DFT results

DFT (PBE) run on HfVH4 in R-3m finished: average volume per atom = 8 Å³ per atom
DFT (PBE) run on TaN, (11-20) film, about 10 Å thick finished: electron work function = 4.4 eV
DFT (PBE) run on orthorhombic Hf3Co2Ge3(0 0 1) in Cmcm, No. 63, 19.7 Å film finished: average DOS within approximately ±0.2 eV of the Fermi level = 0.712 states/eV per atom
DFT (LDA) run on rhombohedral CdZnTe2(11-20) in R3m, No. 160, 8.9 Å film finished: calculated E_gap = 1.6 eV
SCAN run on monoclinic InGaAl2N4 in Pm, No. 6, mercury on the gallium site (Hg_Ga), 1 in 4 (remark: doubtful: it includes the strain energy of another functional's geometry) finished: substitution energy E_sub = 4.8 eV
rev-vdW-DF2 run on hexagonal TaMoTe4 in P-6m2, No. 187 (remark: doubtful: the average over energy may be far from the value at the Fermi level itself, and can even change the other way) finished: average DOS within approximately ±0.4 eV of the Fermi level = 0.445 states/eV per atom
DFT (PBEsol) run on tetragonal Pb2CaWO6 in I4/m, No. 87 finished: ΔEf = -2.0 eV/atom
DFT (LDA) run on hexagonal LuAl3(0001) in P6_3/mmc, No. 194, 6.9 Å film finished: electron work function = 4.0 eV
DFT (LDA) run on TiCrCl6, 2D form (remark: doubtful: the gap is so narrow that the bands may be crossed or inverted) finished: calculated E_gap = 0.0 eV
DFT (PBE) run on Mg2SSe in R-3m, (11-20) surface, 5.6 Å film finished: CBM depth below vacuum = 4.2 eV
DFT (LDA) run on monoclinic La2GaAlO6 in C2/m, No. 12 finished: a-axis length = 9.293 Å, cell parameter along the b axis = 5.359 Å, length of lattice vector c = 5.408 Å
DFT (PBEsol) run on tetragonal Hf2CN in P4/mmm, No. 123 finished: average volume per atom = 12 Å³ per atom
DFT (r2SCAN) run on MoSi in P213 finished: a-axis length = 4.860 Å
DFT (PBE) run on tetragonal RuIrSi4 in P4/mmm, No. 123, iron on the ruthenium site (Fe_Ru), 1 in 4 finished: a-axis length = 3.990 Å, length of lattice vector c = 5.702 Å, mean dopant-site bond length (CN = 8) = 2.324 Å, atomic volume change ΔΩ/Ω0 = -1.840 %
MACE-MPA-0 (machine-learned potential) run on cubic antiperovskite Ca3NP finished: vL (polycrystal) = 7.191 km/s, isotropic aggregate VS = 4.316 km/s, elastic-constant Debye temperature TD = 512.7 K
r²SCAN+D3(BJ) run on Ga3PAs2 in P63mc, (10-10) surface, 3.4 Å film finished: CBM depth below vacuum = 3.3 eV
DFT (PBE) run on tetragonal Ni3IrGe2Si2 in I4mm, No. 107 finished: average DOS within approximately ±0.2 eV of the Fermi level = 0.239 states/eV per atom
DFT (PBEsol) run on NaCl-type strontium monoselenide finished: static εr = 11; vs observed: static permittivity = 8.5
DFT (PBEsol) run on orthorhombic Ni3Fe(1 0 0) in Pmmn, No. 59, 6.0 Å film finished: average DOS within approximately ±0.2 eV of the Fermi level = 1.182 states/eV per atom, spin polarisation in the vicinity of the Fermi level = -70.03 %, largest on-site spin moment = 2.874 μ_B
DFT (PBEsol) run on chalcopyrite copper indium disulfide(1 1 0), 3.9 Å film finished: CBM depth below vacuum = 3.9 eV; vs observed: CuInS2 (chalcopyrite, I-42d): electron affinity = 4.04 eV
SCAN run on CdBiO2Cl, neutral cadmium vacancy (V_Cd) in a sheet, 20-atom cell, from the pure elements (remark: doubtful: it includes the strain energy of another functional's geometry) finished: E_form = 4.6 eV
DFT (PBEsol) run on ScAlN2 in R-3m, neutral H interstitial, 28-atom cell, from the pure elements finished: E_form = 1.8 eV
DFT (PBEsol) run on IrO2 in P42/mnm, neutral Ir vacancy, 24-atom cell finished: average outward displacement of the defect's nearest neighbors = 0.100 Å, maximum host-atom displacement = 0.139 Å
HSE06@PBE run on ZnI2 in P-3m1 finished: calculated E_gap = 2.7 eV; vs observed: ZnI2 (I41/acd): band gap = 4.75 eV